Simulation summary

When monoclinic Ba4SrMg3Si4 in Pm, monoclinic is calculated with evGW@r2SCAN (remark: doubtful), the computed E_gap is 0.2 eV.